{"formula": "H-passivated Si(100)-2×1 surface made up of H–Si–Si–H dimers", "case": "band of the umbrella of CH3 bonded to C (mixed with the wag of CH2 bonded to C and N; one mode per cell) at the reacting site after the step Si-H* + Hf(NEtMe)4 → Si-NEtMe* + HfH(NEtMe)3, cell covering 1.2 square nanometres", "xc": "r2SCAN+rVV10", "remark": "not checked against measurements; this method's intensities are noisy on Si and Ge, and weak ones by twofold or more; the product may have lower forms", "IR intensity per cell with the field normal to the surface [km/mol]": 16}
{"formula": "hydroxylated α-cristobalite SiO₂(101) (single silanols, 4.9 OH/nm²)", "case": "band of the Si-O stretch of OH bonded to Si (mixed with the motion of the slab's own bonds; one mode per cell) at the reacting site after the step O-H* + GaMe3 → O-GaMe2* + CH4, cell covering 1.6 square nanometres", "xc": "DFT (PBEsol)", "remark": "not checked against measurements; the product may have lower forms; rough, from few k-points", "infrared band strength per cell, summed over the two in-plane axes [km/mol]": 240}
{"formula": "hydroxylated alpha-Al₂O₃ (0001) carrying 15.3 × 10¹⁴ bridging OH/cm²", "case": "band of the Si-O stretch of O bonded to two Al and Si (mixed with the skeletal bend at Si bonded to three C and O; one mode per cell) at the reacting site after the step O-H* + SiMe3(NMe2) → O-SiMe3* + HNMe2, cell covering 1.4 square nanometres", "xc": "DFT (PBEsol)", "remark": "not checked against measurements; the product may have lower forms", "IR intensity per cell with the field normal to the surface [km/mol]": 180}
{"formula": "bare (0001) surface of β-Si₃N₄", "case": "band of the rock of CH3 bonded to N (the 2nd highest in wavenumber of 3 such; 6 modes per cell) at the reacting site after the step Hf(NEtMe)4 → Hf(NEtMe)3* + NEtMe*, cell covering 1.5 square nanometres", "xc": "DFT (PBEsol)", "remark": "not checked against measurements; the product may have lower forms; rough, from few k-points", "infrared band strength per cell, summed over the two in-plane axes [km/mol]": 180}
{"formula": "Si0.5Ge0.5(100)-(2×1), with one H on each dimer atom", "case": "band of the bend of GeH bonded to Ge and two Si (2 modes per cell) at the reacting site before the step Si-H* + Hf(NMe2)4 → Si-Hf(NMe2)3* + HNMe2, 1.2 nm² cell", "xc": "DFT (PBEsol)", "remark": "not checked against measurements; one random arrangement of the alloy; rough, from few k-points", "infrared band strength per cell, summed over the two in-plane axes [km/mol]": 300}
{"formula": "amorphous Si2N2O with 1.7 NH2, 3.4 OH and 3.4 NH per nm²", "case": "band of the O-H stretch of hydrogen-bonded OH bonded to Si (mixed with the N-H stretch of hydrogen-bonded NH bonded to two Si; the lower in wavenumber of 2 such; one mode per cell), 1.2 nm² cell", "xc": "rev-vdW-DF2", "remark": "not checked against measurements; one small patch, and a learned potential made the glass", "IR intensity per cell with the field normal to the surface [km/mol]": 13}
{"formula": "hydroxylated monoclinic HfO2(-111), with 2.3 terminal OH and 2.3 bridging OH per nm²", "case": "band of the bend of OH bonded to two Hf (the lower in wavenumber of 2 such; 2 modes per cell) at the reacting site before the step O-H* + Hf(OMe)4 → O-Hf(OMe)3* + MeOH, 1.3 nm² cell", "xc": "DFT (PBEsol)", "remark": "not checked against measurements", "IR intensity per cell with the field normal to the surface [km/mol]": 44}
{"formula": "clean Ru(0001) surface", "case": "band of the rock of CH3 bonded to O (mixed with the up-and-down vibration of H bonded to three Ru; 2 modes per cell) at the reacting site before the step OMe* + H* → MeOH (earlier: MeOH dissociates at a bond to H), cell covering 1.0 square nanometres", "xc": "DFT (PBEsol)", "remark": "not checked against measurements", "IR intensity per cell with the field normal to the surface [km/mol]": 0.2}
{"formula": "otherwise H-covered Ge(001)-2×1, with its top layer of Si", "case": "band of the twist of SiH2 bonded to two Ge (one mode per cell) at the reacting site before the step Cl* + H* → HCl(g) (with both atoms from the first of two neighbouring top atoms that aren't dimerised (SiH-Cl and SiH-H); each site atom also has an outer H), cell covering 2.6 square nanometres", "xc": "DFT (PBEsol)", "remark": "not checked against measurements", "IR intensity per cell with the field normal to the surface [km/mol]": 0.0}